Calculated properties

amorphous ternary oxide containing gallium and zinc in a mole ratio of 1 to 1, Ga atom (neighbours O at 1.85, 1.87 and 1.91 Å; H at 1.55 Å; nearest metal Ga at 3.09 Å; 1.55 Å from the defect) at interstitial H (charge -1; as H on metal; nearest metals Ga at 1.6 Å, Ga at 2.5 Å, Zn at 2.7 Å, Ga at 2.8 Å and Zn at 3.0 Å) by r2SCAN (remark: such values missed their lab check; a learned potential made the glass; usually not the lowest form at this charge; includes a lasting rearrangement of the glass) → quadrupole coupling C_Q of ⁷¹Ga -23.2 MHz, field-gradient asymmetry η 0.28
amorphous In-Ga-Zn oxide (In:Ga:Zn = 2:2:1), O atom (bonded to 2 In and 1 Ga; 3.92 Å from the defect) at interstitial H (charge -1; as a hydroxyl; nearest metals In at 2.6 Å, Ga at 2.7 Å, In at 2.8 Å, Ga at 2.8 Å and In at 2.8 Å) by HSE06 on r2SCAN geometries (remark: such values missed their lab check; a learned potential made the glass; metals trap two of the electrons, and in HSE06 such forms are almost never as stable as charge +1; includes a lasting rearrangement of the glass) → quadrupole coupling C_Q of ¹⁷O 5.42 MHz
4H-silicon carbide, B(Si)–Mg(Si), 4H polytype, charge +1, spin 1, on the quasi-cubic site of Si and the quasi-cubic site of Si, about C1 symmetry, nucleus: B with 4 C at 1.62 to 1.82 Å, part of the defect, 3.62 Å from the atom with the most spin by HSE06 (remark: in a test radical the isotropic part was over 25% off the all-electron value) → isotropic ¹¹B hyperfine coupling a -0.63 MHz, axial ¹¹B hyperfine coupling b (A∥ = a + 2b) 0.15 MHz
cubic diamond (carbon), Mg(C)–Si(C), in its lowest form at each charge by r2SCAN → relaxation volume (charge 0) 15.5 Å³, slope of the formation energy with tensile biaxial strain in the (001) plane (charge 0) -779 meV/%, slope of the formation energy with tensile strain under uniaxial stress along [110] (charge 0, minimum over orientations) -549 meV/%, slope of the formation energy with tensile strain under uniaxial stress along [110] (charge 0, maximum over orientations) -219 meV/%
the reaction Rh(EtCp)(cod)* + O* → Rh(cod)* + cyclo[C(CH2CH3)CH(O)CHCHCH]* on Rh(100), cod: 1,5-cyclooctadiene by optB88-vdW//rev-vdW-DF2 (remark: the same calculation in rev-vdW-DF2 missed its lab check; an adsorbed state has a lower form, perhaps behind a barrier; only an estimate, as no saddle converged) → activation barrier from the separately adsorbed reactants 0.71 eV
a bilayer of SnSSe (Se-Sn-S from the bottom) on GaSe sliding from AbbA BaC to AbbA CbA stacking, sites lettered from the bottom, anions in capitals, strained to a common lattice by r2SCAN+rVV10 (remark: not checked against measurements; the shear stress is rough) → peak interlayer shear stress (out of AbbA BaC stacking) 286 MPa
a-In–Ga–Zn–O with cation ratio In:Ga:Zn = 10:1:1, H atom (of a hydroxyl; nearest O at 0.972 and 2.38 Å; its O has In at 2.19 Å (which has 6 O), In at 2.39 Å (6 O), In at 2.42 Å (6 O)) at interstitial H (charge -1; as a hydroxyl; nearest metals In at 2.5 Å, In at 2.6 Å, In at 2.7 Å, In at 2.7 Å and In at 3.0 Å) by LAK on r2SCAN geometries (remark: such values missed their lab check, which had only other elements; a learned potential made the glass; it may ionize in a larger cell; metals trap two of the electrons, and in HSE06 such forms are almost never as stable as charge +1; includes a lasting rearrangement of the glass) → quadrupole coupling C_Q of ²H 0.283 MHz, field-gradient asymmetry η 0.05
hydroxylated wurtzite ZnO(0001) (5.6 bridging OH/nm²), Ga atom (in C2H7GaNO; bonded to O and N, and to 2 O of the surface) of the adsorbed product of the step O-Ga(NMe2)2* + H2O → O-Ga(NMe2)(OH)* + HNMe2 (earlier: Ga(NMe2)3 monomer binds at O-H and loses NMe2 as HNMe2), coverage 0.92 per nm² by PBEsol ΔSCF on r2SCAN+rVV10 geometries (remark: not checked against measurements; the slab has an unscreened polarization field; the product may have lower forms) → core-level Ga 2p3/2 binding-energy shift (relative to Ga bonded to 3 N in gaseous Ga(NMe2)3) -2.71 eV
wurtzite aluminum nitride (#186), C(N)–Ge(Al), charge -1, spin 1/2, about Cs symmetry, nucleus: Ge with 1 C at 1.91 Å and 3 N at 2.02 to 2.05 Å, part of the defect and with the most spin by DD-PBE0 on HSE06 geometries (remark: this charge is never the stable one) → quadrupole coupling eQVzz/h of ⁷³Ge 92.2 MHz, net spin on the atom (in its Voronoi cell) 0.285 electrons
HF-induced splitting of GeH2(OH)-SiH3 (SiGe model cluster) at its Ge–Si bond with H3O⁺ as co-reactant under aqueous conditions, 3 further explicit waters, etchant at 1 mol/L, its parts already together, direct path with no adduct by r2SCAN-D4/SMD//B3LYP-D4 (remark: this method missed its lab check; ωB97M-V's barriers for Ge and SiGe are far above those from measured etch rates) → Gibbs energy barrier at 25 °C (largest rise from the reactants or any minimum reached first) 159.8 kJ/mol, log10 of the Eyring rate per bond in s⁻¹ (25 °C, 1 mol/L of preassociated etchant) -15.2
a shorted capacitor of polar (Pca21) ZrO2 (001) between Mo(110) electrodes, 8 cation planes thick, bcc Mo strained to fit the film, abrupt single-domain model, polarization counted from cubic fluorite, with 1/2 O added for each outermost cation at its top interface, polarized away from the top interface by PBEsol on r2SCAN+rVV10 geometries (remark: not checked against measurements) → out-of-plane electric field in the film (negative if it opposes the polarization) 1.1 MV/cm
hafnium diboride (#191), Rh(B) defect, rich limits set by the pure elements or spontaneous vacancies, ignoring other compounds by PBEsol on r2SCAN geometries (remark: not checked against measurements; may not be converged with the cell's size) → solution energy (Hf-rich, Rh from bulk Rh) 2.94 eV, solution energy (B-rich, Rh from bulk Rh) 4.56 eV
Pd diffusion along the Cu(111)/Ru(0001) coincidence interface, matched at 13:12 surface cells, rotated by 16.1°, Ru strained by -2.7% and -2.7% by PBEsol (remark: the same calculation in r2SCAN missed its lab check; an idealized interface) → activation energy including any defect formation (along [-101]) 1.76 eV, activation energy including any defect formation (along [1-21]) 1.76 eV, activation energy in the easiest direction minus the bulk's -0.44 eV, activation energy in the easiest direction minus the bulk's, plus the segregation energy -0.42 eV
individual Mg atom on the (100) surface of Mo by transition-state theory on r2SCAN+rVV10 with PBEsol's prefactor (remark: this method missed its lab check on barriers; the slab's magnetism may be an artefact) → rate per path of hopping in the easiest direction (25 °C) 110000 s⁻¹, rate per path of hopping in the easiest direction (100 °C) 3.9e+06 s⁻¹, rate per path of hopping in the easiest direction (250 °C) 2.3e+08 s⁻¹, rate per path of hopping in the easiest direction (400 °C) 2.2e+09 s⁻¹
clean GaN(10-10), ordered monolayer of the carboxylic acid C11H5F17O2 (R-COOH → RCOO* + H*, R = 1H,1H,2H,2H-perfluorodecyl, H* on a surface anion), 2.03 molecules per nm², 1 per cell by rev-vdW-DF2 (remark: this kind of calculation missed its lab check; such tilts were far too large) → tilt of the tails from the surface normal 62 degrees
reaction Ru(tmm)(CO)3* → Ru(tmm)(CO)2* + CO* on Ru(10-15) precovered with 11.8 H per nm², 1.69 nm² cell, tmm: trimethylenemethane by harmonic transition-state theory on RPBE//rev-vdW-DF2 (remark: a ligand is bound by another atom than usual; may be too fast, as any rise to the separated fragments isn't counted) → log10 of the forward rate constant in s⁻¹ (200 °C) 13.0, log10 of the forward rate constant in s⁻¹ (300 °C) 13.0, log10 of the forward rate constant in s⁻¹ (400 °C) 12.9
the reaction cyclo[C(CH3)CH2CH2CH2CH2]* → cyclo[C(CH3)CH2CH2CH2CH]* + H* on Hf/N-terminated HfN(100) by harmonic transition-state theory on rev-vdW-DF2 (remark: this method missed its lab check on barriers) → log10 of the forward rate constant in s⁻¹ (200 °C) 2.2, log10 of the forward rate constant in s⁻¹ (300 °C) 4.2, log10 of the forward rate constant in s⁻¹ (400 °C) 5.6, log10 of the backward rate constant in s⁻¹ (300 °C, per site at unit coverages) 4.7
oxygen vacancy (V_O) in the vicinity of the SiO2/Si(110) interface, 2.4 Å into the amorphous SiO2 from interface 1, at a site bonded to 2 Si by TASK (remark: one site in one model; one charge is only metastable; not converged with the cell's size; the same calculation in HSE06 missed its lab check) → transition level above valence band of Si (+2/+1) -0.29 eV, transition level above valence band of Si (+2/0) -1.66 eV
rock-salt magnesia, Vac(O)–H(i), charge +1, atom: Mg with 5 O at 2.02 to 2.08 Å, 2.2 Å from the defect by PBEsol ΔSCF on r2SCAN geometries (remark: such values missed their lab check, which had only other elements; the H fills the vacancy; the frozen core may make Mg's shifts 10 to 20% too large) → core-level Mg 2p binding-energy shift (relative to the perfect crystal) 0.57 eV
amorphous ternary oxide containing gallium and zinc in a mole ratio of 5 to 1, Ga atom (bonded to 4 O; 3.00 Å from the defect) at an O vacancy (charge +2; the missing O was bonded to 3 Ga; nearest metals Ga at 2.3 Å, Ga at 2.3 Å, Ga at 2.9 Å, Ga at 3.0 Å and Zn at 3.3 Å) by HSE06 on r2SCAN geometries (remark: such values missed their lab check; a learned potential made the glass; includes a lasting rearrangement of the glass) → quadrupole coupling C_Q of ⁷¹Ga -16.7 MHz
amorphous ternary oxide containing indium and zinc in a mole ratio of 1 to 2, Zn atom (bonded to 4 O; 3.46 Å from the defect) at interstitial H (charge +1; as a hydroxyl; nearest metals Zn at 2.5 Å, In at 2.6 Å, Zn at 2.6 Å, Zn at 2.6 Å and In at 3.0 Å) by LAK on r2SCAN geometries (remark: such values missed their lab check; a learned potential made the glass; includes a lasting rearrangement of the glass) → quadrupole coupling C_Q of ⁶⁷Zn -21.1 MHz
amorphous ternary oxide containing indium and zinc in a mole ratio of 5 to 1, O atom (neighbours In at 2.13 Å (which has 5 O), In at 2.13 Å (6 O), In at 2.17 Å (4 O), Zn at 2.21 Å (5 O); 2.9 Å from the defect) at an O vacancy with one H 2.3 Å away (charge 0; as H on metal; the missing O was bonded to 3 In; the metals nearest to the vacant site are In at 1.9 Å, In at 2.1 Å, In at 2.2 Å, In at 2.9 Å and In at 3.3 Å) by HSE06 on r2SCAN geometries (remark: a learned potential made the glass; it may ionize in a larger cell; this form is never the stable one in HSE06) → net s spin on the atom (in its PAW sphere) 0.005 electrons, net p spin on the atom (in its PAW sphere) 0.043 electrons
clean Ir(111) single-crystal surface, ordered monolayer of the thiol C6H6S (R-SH → RS* + ½ H2, R = phenyl), 5.24 molecules per nm², 2 per cell by optB88-vdW on rev-vdW-DF2 geometries (remark: not checked against measurements; a thicker slab probably binds a little more strongly) → reaction energy per molecule (from the uncoated surface and the gas, negative if favourable) -1.60 eV
reaction Hdmap* → dmap* + H* on Al/Cu-terminated η2-CuAl(001) (axes b < c < a), Hdmap: 1-dimethylamino-2-propanol, dmap: 1-dimethylamino-2-propoxide by harmonic transition-state theory on RPBE//rev-vdW-DF2 → log10 of the forward rate constant in s⁻¹ (200 °C) 9.8, log10 of the forward rate constant in s⁻¹ (300 °C) 10.4, log10 of the forward rate constant in s⁻¹ (400 °C) 10.7, log10 of the backward rate constant in s⁻¹ (300 °C, per site at unit coverages) 1.1, log10 of the reaction probability per collision from the gas (300 °C) -6.7
gaseous AuF2, name: gold difluoride by G0W0@ωB97X-D3(BJ)//ωB97X-D3(BJ) (remark: not checked against measurements) → binding energy of occupied level 7 (counted from the highest, with levels of like energy grouped) 14.1 eV, binding energy of occupied level 8 (counted from the highest, with levels of like energy grouped) 14.6 eV, binding energy of occupied level 9 (counted from the highest, with levels of like energy grouped) 14.7 eV, binding energy of occupied level 10 (counted from the highest, with levels of like energy grouped) 14.9 eV, binding energy of occupied level 11 (counted from the highest, with levels of like energy grouped) 15.5 eV, binding energy of occupied level 12 (counted from the highest, with levels of like energy grouped) 16.4 eV
polar orthorhombic (Pca21) ZrO2 with In on 6.25% of the cation sites and compensating vacancies on 1.56% of the O sites, (111) film at 0% biaxial strain, one quasi-random Zr30In2O63 cell, uniform polarization reversal through the tetragonal structure by LDA (remark: the same calculation in r2SCAN+rVV10 missed its lab check; real films switch at far lower fields) → intrinsic coercive field from the path's steepest slope (forward) 7.7 MV/cm, intrinsic coercive field from the path's steepest slope (backward) 8.1 MV/cm
reaction SiCl* → Cl* + Si* on Ru/Si-terminated CsCl-type RuSi(110) precovered with 14.4 Si per nm², 0.97 nm² cell by harmonic transition-state theory on RPBE//rev-vdW-DF2 (remark: the surface itself rearranges; an adsorbed state may be short-lived; the barrier may be too high, as the path starts above the reactants' lowest state; the saddle has no imaginary mode on a rigid slab) → log10 of the forward rate constant in s⁻¹ (200 °C) 2.0, log10 of the forward rate constant in s⁻¹ (300 °C) 3.9, log10 of the forward rate constant in s⁻¹ (400 °C) 5.3, log10 of the backward rate constant in s⁻¹ (300 °C, per site at unit coverages) 3.6
copper (#225), Mg impurity on the (111) surface, unreconstructed, with the B step (close-packed, with a triangular microfacet), on the vicinal (332) surface with terraces 11.7 Å wide, one Mg per 7.6 Å of step by RPBE on rescaled PBEsol geometries (remark: the same calculation in r2SCAN+rVV10 missed its lab check) → binding energy to the step (from its best terrace site to its best step site, positive if it gathers at steps) 0.11 eV, change in the step energy per length (on moving the Mg from the terrace to the step) -14 meV/Å, log10 of the ratio of its best step site's occupancy to its best terrace site's (dilute Boltzmann estimate at 25 °C) 1.9, log10 of the ratio of its best step site's occupancy to its best terrace site's (dilute Boltzmann estimate at 200 °C) 1.2, log10 of the ratio of its best step site's occupancy to its best terrace site's (dilute Boltzmann estimate at 400 °C) 0.8
gaseous Mo(MeCp)(CO)2, name: dicarbonyl(methylcyclopentadienyl)molybdenum by G0W0@ωB97X-D3(BJ)//ωB97X-D3(BJ) (remark: not checked against measurements) → binding energy of occupied level 13 (counted from the highest, with levels of like energy grouped) 14.6 eV, binding energy of occupied level 14 (counted from the highest, with levels of like energy grouped) 14.7 eV, binding energy of occupied level 15 (counted from the highest, with levels of like energy grouped) 14.9 eV, binding energy of occupied level 16 (counted from the highest, with levels of like energy grouped) 15.0 eV, binding energy of occupied level 17 (counted from the highest, with levels of like energy grouped) 17.1 eV, binding energy of occupied level 18 (counted from the highest, with levels of like energy grouped) 17.6 eV
SiO2 on InGaZnO4 (both amorphous), O atom (bonded to 2 Zn at 1.98 to 2.00 Å and 2 In at 2.19 Å; 2.7 Å from the defect's centre; 6.4 Å into the amorphous InGaZnO4 from the interface) at interstitial O (charge -2; 4.4 Å into the amorphous InGaZnO4 from the interface) in a stack by PBEsol ΔSCF on HSE06 geometries (remark: atoms' shifts narrowly missed their lab check; one small model of the interface; atoms move off their sites; not converged with the cell's size) → core-level O 1s binding-energy shift (relative to the mean line inside the amorphous InGaZnO4 without the defect) -0.93 eV, initial-state part of the O 1s shift (relative to the mean line inside the amorphous InGaZnO4 without the defect) -0.91 eV
6-layer MoS2 in AbA BcB AbA CaC AbA BcB stacking, sites lettered from the bottom, anions in capitals by LDA (remark: not checked against measurements) → spacing between the facing atomic planes of layers 1 and 2 (from the bottom) 2.888 Å, spacing between the facing atomic planes of layers 2 and 3 (from the bottom) 2.897 Å, spacing between the facing atomic planes of layers 3 and 4 (from the bottom) 2.901 Å, spacing between the facing atomic planes of layers 4 and 5 (from the bottom) 2.899 Å, spacing between the facing atomic planes of layers 5 and 6 (from the bottom) 2.888 Å
polar orthorhombic (Pca21) ZrO2 with Sr on 3.12% of the cation sites and Mo on 3.12% of the cation sites, stress-free, one quasi-random Zr30SrMoO64 cell, uniform polarization reversal with the polar and spacer layers swapping roles by LDA (remark: not checked against measurements) → switching barrier 27.8 meV per formula unit, energy of the reversed state relative to the start, with the dopants left in place 0.3 meV per formula unit, spontaneous polarization (half the charge switched along c) 55.6 μC/cm²